Calculated properties

Task: estimate the r²SCAN on HSE06 geometries result for Cr on the Si site in alpha-quartz SiO$_{2}$ (charge -1, spin 3/2, about C2 symmetry, nucleus: O with 2 Si at 1.61 to 1.63 Å, 4.4 Å from the atom with the most spin, mean of 2 alike) (remark: in a test radical the isotropic part was over 25% off the all-electron value).
Answer: a$_{iso}$(¹⁷O) -0.81 MHz and oxygen-17 anisotropic hyperfine constant b, defined by A∥ = a + 2b -0.23 MHz

Task: estimate the PBEsol on HSE06 geometries result for Si on the Hf site complexed with C on the O site in m-HfO$_{2}$ (charge +3, spin 1/2, on the O site with 3 Hf at a mean 2.08 Å, about C1 symmetry, nucleus: O with 1 C at 1.33 Å and 2 Hf at 2.11 to 2.32 Å, 1.33 Å from the atom with the most spin).
Answer: a$_{iso}$(¹⁷O) -8.99 MHz, oxygen-17 anisotropic hyperfine constant b, defined by A∥ = a + 2b -21.2 MHz, C$_{Q}$(¹⁷O) -6.84 MHz and atomic spin population (Voronoi partitioning) 0.131 electrons

Q: What does PBEsol on HSE06 geometries give for interstitial H in HfSiO4 (space group I41/amd) (charge 0, spin 1/2, about C2 symmetry, nucleus: O with 1 Si at 1.63 Å and 2 Hf at 2.12 to 2.26 Å, 2.49 Å from the atom with the most spin, mean of 2 alike) (remark: this charge is never the stable one)?
A: The a$_{iso}$(¹⁷O) is -6.41 MHz, the oxygen-17 anisotropic hyperfine constant b, defined by A∥ = a + 2b is -2.83 MHz and the atomic spin population (Voronoi partitioning) is 0.016 electrons.

Q: What does PBEsol on HSE06 geometries give for B on Si's site in Si2N2O (space group Cmc21) (charge 0, spin 1/2, about C1 symmetry, nucleus: O with 2 Si at 1.62 to 1.64 Å, 2.77 Å from the atom with the most spin)?
A: The a$_{iso}$(¹⁷O) is -2.30 MHz, the oxygen-17 anisotropic hyperfine constant b, defined by A∥ = a + 2b is -3.93 MHz, the C$_{Q}$(¹⁷O) is -5.17 MHz and the atomic spin population (Voronoi partitioning) is 0.023 electrons.

Q: What does r²SCAN on HSE06 geometries give for an oxygen divacancy in alpha-Al$_{2}$O$_{3}$ (charge +1, spin 1/2, about Ci symmetry, nucleus: O with 4 Al at 1.87 to 1.96 Å, 3.22 Å from the atom with the most spin, mean of 2 alike) (remark: in a test radical the isotropic part was over 25% off the all-electron value)?
A: The a$_{iso}$(¹⁷O) is -16.8 MHz and the oxygen-17 anisotropic hyperfine constant b, defined by A∥ = a + 2b is -3.21 MHz.

Task: estimate the r²SCAN on HSE06 geometries result for the Ga vacancy complexed with Sn on the In site in monoclinic ZnGaInO$_{4}$ (space group P2/m) (Ga and Zn ordered in rows, charge -1, spin 1/2, on the In site with 6 O at a mean 2.19 Å, about C1 symmetry, nucleus: O with 2 Ga at 1.91 Å and 1 Zn at 1.99 Å, 2.59 Å from the atom with the most spin) (remark: in a test radical the isotropic part was over 25% off the all-electron value).
Answer: a$_{iso}$(¹⁷O) -7.75 MHz and oxygen-17 anisotropic hyperfine constant b, defined by A∥ = a + 2b -9.04 MHz

Q: What does r²SCAN on HSE06 geometries give for a vacancy of Zn next to interstitial H in wurtzite ZnO (space group P63mc) (charge +1, spin 1, about Cs symmetry, nucleus: O with 3 Zn at 1.93 Å and 1 H at 2.20 Å, 3.34 Å from the atom with the most spin) (remark: in a test radical the isotropic part was over 25% off the all-electron value)?
A: The a$_{iso}$(¹⁷O) is -7.64 MHz and the oxygen-17 anisotropic hyperfine constant b, defined by A∥ = a + 2b is -5.56 MHz.

Task: estimate the DD-PBE0 on HSE06 geometries result for As on O's site in monoclinic ZrO2 (space group P21/c) (charge +2, spin 1/2, on the O site with 3 Zr at a mean 2.09 Å, about C1 symmetry, nucleus: O with 4 Zr at 2.14 to 2.31 Å, 2.81 Å from the atom with the most spin) (remark: this charge is never the stable one).
Answer: a$_{iso}$(¹⁷O) -17.5 MHz, oxygen-17 anisotropic hyperfine constant b, defined by A∥ = a + 2b -6.16 MHz, C$_{Q}$(¹⁷O) 0.67 MHz and atomic spin population (Voronoi partitioning) 0.046 electrons

Q: What does HSE06 give for interstitial O in β-Ga$_{2}$O$_{3}$ (space group C2/m) (charge +1, spin 1/2, about C1 symmetry, nucleus: O with 1 O at 1.31 Å and 2 Ga at 2.05 to 2.06 Å, part of the defect, 1.31 Å from the atom with the most spin)?
A: The a$_{iso}$(¹⁷O) is -42.8 MHz, the oxygen-17 anisotropic hyperfine constant b, defined by A∥ = a + 2b is -75.9 MHz, the C$_{Q}$(¹⁷O) is -13.1 MHz, the EFG asymmetry parameter η is 0.67, the atomic spin population (Voronoi partitioning) is 0.413 electrons and the PAW-sphere s spin population of the atom is 0.008 electrons.

Task: estimate the HSE06 result for interstitial O complexed with F on the C site in 4H-SiC (4H polytype, charge 0, spin 1/2, on the quasi-cubic site of C, about Cs symmetry, nucleus: O with 2 Si at 1.64 to 1.65 Å, part of the defect, 2.79 Å from the atom with the most spin) (remark: probably depends on the cell's size).
Answer: a$_{iso}$(¹⁷O) -49.3 MHz, oxygen-17 anisotropic hyperfine constant b, defined by A∥ = a + 2b -1.54 MHz, C$_{Q}$(¹⁷O) -6.05 MHz, EFG asymmetry parameter η 0.03, atomic spin population (Voronoi partitioning) 0.021 electrons and PAW-sphere s spin population of the atom 0.005 electrons

Q: What does PBEsol on HSE06 geometries give for C on the O site in MgO (charge 0, spin 1, about D3d symmetry, nucleus: O with 6 Mg at 2.10 Å, 5.95 Å from the atom with the most spin, mean of 6 alike)?
A: The a$_{iso}$(¹⁷O) is -0.32 MHz, the oxygen-17 anisotropic hyperfine constant b, defined by A∥ = a + 2b is -0.23 MHz, the C$_{Q}$(¹⁷O) is -0.03 MHz and the atomic spin population (Voronoi partitioning) is 0.002 electrons.

Q: What does DD-PBE0 on HSE06 geometries give for N on the O site complexed with N on the O site in bixbyite In$_{2}$O$_{3}$ (space group Ia-3) (charge +1, spin 1/2, about C2 symmetry, nucleus: O with 4 In at 2.11 to 2.24 Å, 2.92 Å from the atom with the most spin, mean of 2 alike) (remark: rough, as it's sensitive to the k-mesh)?
A: The a$_{iso}$(¹⁷O) is 2.05 MHz and the oxygen-17 anisotropic hyperfine constant b, defined by A∥ = a + 2b is -1.25 MHz.